* amorphous-phase InGaZnO4, O atom (bonded to 1 In, 1 Ga and 2 Zn; 3.82 Å from the defect) at interstitial H (charge -1; as H on metal; nearest metals In at 1.9 Å, Ga at 2.0 Å, Zn at 2.6 Å, Ga at 3.1 Å and Zn at 3.4 Å): r2SCAN meta-GGA (remark: not checked against measurements; a learned potential made the glass; usually not the lowest form at this charge; without the cell's charged background, about 0.2 eV higher per unit of positive charge; with the core hole its sign may differ) initial-state O 1s binding-energy shift (relative to its element's mean in the defect-free film) -0.39 eV, initial-state O 1s binding-energy shift (relative to the same atom without the defect) -0.11 eV
* amorphous In-Ga-Zn oxide (In:Ga:Zn = 5:1:6), O atom (bonded to 2 In and 2 Zn; 3.75 Å from the defect) at interstitial H (charge -1; as a hydroxyl; nearest metals Zn at 2.4 Å, Zn at 2.5 Å, Zn at 2.5 Å, Ga at 2.7 Å and In at 2.8 Å): r2SCAN meta-GGA (remark: not checked against measurements; a learned potential made the glass; it may ionize in a larger cell; metals trap two of the electrons, and in HSE06 such forms are almost never as stable as charge +1; includes a lasting rearrangement of the glass; without the cell's charged background, about 0.2 eV higher per unit of positive charge; with the core hole its sign may differ) initial-state O 1s binding-energy shift (relative to its element's mean in the defect-free film) -0.07 eV, initial-state O 1s binding-energy shift (relative to the same atom without the defect) -0.08 eV
* amorphous In-Ga-Zn oxide (In:Ga:Zn = 10:1:1), O atom (bonded to 3 In; 2.09 Å from the defect) at interstitial H (charge -1; as a hydroxyl; nearest metals Zn at 2.5 Å, In at 2.6 Å, In at 2.6 Å, In at 3.0 Å and In at 3.3 Å): r2SCAN meta-GGA (remark: not checked against measurements; a learned potential made the glass; it may ionize in a larger cell; metals trap two of the electrons, and in HSE06 such forms are almost never as stable as charge +1; without the cell's charged background, about 0.2 eV higher per unit of positive charge; with the core hole its sign may differ) initial-state O 1s binding-energy shift (relative to its element's mean in the defect-free film) -0.19 eV, initial-state O 1s binding-energy shift (relative to the same atom without the defect) 0.01 eV
* a-In–Ga–Zn–O with cation ratio In:Ga:Zn = 1:2:1, O atom (bonded to 2 In, 1 Ga and 1 Zn; 3.25 Å from the defect) at interstitial H (charge -1; as a hydroxyl; nearest metals Ga at 2.5 Å, Ga at 2.6 Å, Ga at 2.6 Å, In at 2.7 Å and Ga at 3.4 Å): r2SCAN meta-GGA (remark: not checked against measurements; a learned potential made the glass; metals trap two of the electrons, and in HSE06 such forms are almost never as stable as charge +1; includes a lasting rearrangement of the glass; without the cell's charged background, about 0.2 eV higher per unit of positive charge; with the core hole its sign may differ) initial-state O 1s binding-energy shift (relative to its element's mean in the defect-free film) 0.25 eV, initial-state O 1s binding-energy shift (relative to the same atom without the defect) 0.00 eV